Crystal & Case & Method & Remark & Result \\
\hline
GaN & Be interstitial complexed with P on the N site, charge +1, spin 1/2, about Cs symmetry, nucleus: Ga with 4 N at 1.94 to 2.09 Å and 1 Be at 2.40 Å, 2.4 Å from the atom with the most spin, mean of 2 alike & r²SCAN on HSE06 geometries & this charge is never the stable one; the isotropic part lacks core polarization; in a test radical the isotropic part was over 25% off the all-electron value & isotropic hyperfine parameter a(⁶⁹Ga) 21.1 MHz; dipolar hyperfine coupling T(⁶⁹Ga) (A∥ = A_iso + 2T) 16.1 MHz \\
oxidative addition of HBr to Ir(acac)(CO)2 to form IrH(acac)Br(CO)2 in the gas phase & acac: acetylacetonate & r²SCAN-D4//ωB97X-D3(BJ) & the same calculation in ωB97M-V missed its lab check on activation energies & activation enthalpy at 298 K relative to the separated reactants on the singlet surface 26.4 kJ mol⁻¹ \\
clean Mo(110) & ordered monolayer of the thiol C11H25NS (R-SH → RS* + ½ H2, R = 11-aminoundecyl), surface density 4.77 molecules per nm², 1 in each cell & BEEF-vdW on rev-vdW-DF2 geometries & this kind of calculation missed its lab check; such changes were mostly too negative & ΔΦ -2.01 eV \\
amorphous indium gallium zinc oxide with an atomic ratio of In:Ga:Zn = 3:2:1 & O atom (bonded to 3 In and 1 Zn at 2.09 to 2.23 Å), pristine, quenched model 5 & r2SCAN & such values missed their lab check; a learned potential made the glass & ¹⁷O quadrupolar coupling constant C_Q 1.98 MHz; electric field gradient asymmetry parameter 0.43 \\